Calculated properties

At the PET-MAD-S 1.6 (machine-learned potential) level, triclinic ordered Mg0.1Zn0.3Cd0.6S0.2Te0.8 (P1, No. 1) shows a cell volume per atom of 30.7 A^3/atom.

At the HSE06 level, tetragonal ordered MgS0.75Te0.125Se0.125 (I-42m, No. 121) shows a heat of formation of -1.44 eV/atom.

At the r2SCAN level, tetragonal CoPtNi2Al4(110) surface (P4mm, No. 99) (4.1 Å thick film) shows a work function of 4.81 eV.

According to PBEsol, the neutral copper vacancy (next to 6 Cu and 6 Pt) in orthorhombic Pt7Cu5 (Pmm2, No. 25) (supercell of 36 atoms, under copper-rich conditions) has a ΔE_f of 1.25 eV.

According to optPBE-vdW, trigonal YScCu2O4(11-20) surface (P-3m1, No. 164) (6.7 Å thick film) (remark: doubtful: it includes the strain energy of another functional's geometry) has a γ_surf of 1.03 J/m².

At the sX-LDA level, calcium incorporated on the magnesium sublattice in tetragonal MgGa2Te4 (I-4, No. 82) (1/5 substitution) shows a calculated largest gap near E_F of 1.972 eV and a calculated energy gap between occupied and unoccupied states of 1.972 eV.

At the HSE06 level, a thin film exposing the (110) face of Co2ZnSi (thickness ≈ 11 Å, indices referred to the ordered cell, Ir substituted for the outermost Co) shows a work function of 4.94 eV.

At the LDA level, cubic Li3LaNb4O12 (Im-3, No. 204) shows a density of electronic states g(E) within roughly 0.4 eV on either side of the Fermi level of 0.193 states/eV per atom.

According to PBEsol, tellurium incorporated on the sulfur sublattice (site 2 of 4) in a sheet of TaMo3S4Se4 (1/12 substitution) (remark: doubtful) has a work function of 5.33 eV.

According to r2SCAN, gold incorporated on the silver sublattice (site 1 of 2) in tetragonal ordered AgIn0.5Al0.5Te2 (I-4, No. 82) (1/10 substitution) has a unit-cell edge length a of 6.439 Å, a unit-cell parameter c of 12.47 Å, a ⟨d_NN⟩ (dopant site, 4-fold coordination) of 2.751 Å and a relative change in volume per atom of -0.201 %.

At the revTPSS level, Pb substituting for Ti in anti-CdI2-type Ti2O (P-3m1) (1 in 18) (remark: doubtful: it includes the strain energy of another functional's geometry) shows a ΔE_sub of 3.35 eV.

According to HSE06, neutral titanium on the cobalt site (4-fold site) in inverse spinel Co2TiO4 (Imma, No. 74) (28-atom simulation cell) (remark: not the ground state; doubtful: the k-points may have missed a band edge, or a crossing of bands) has a calculated energy gap between occupied and unoccupied states of 0.318 eV.

According to HISS, rhombohedral Ge3Te4 (R-3m, No. 166) has a density of electronic states g(E) within roughly 0.4 eV on either side of the Fermi level of 0.421 states/eV per atom.

At the r2SCAN level, a thin film exposing the (101) face of TaCu (roughly 10 Å in thickness, a {221} face of the cubic parent, outermost copper substituted with nickel) shows a work function of 4.56 eV.

According to r2SCAN, cubic MgPtAs (F-43m, No. 216) has a unit-cell edge length a of 6.060 Å.

According to HSE06, Cs2In3 (I4/mmm) (remark: doubtful: the k-mesh, or the interpolation on it, may be too coarse) has a calculated energy gap of 0.15 eV.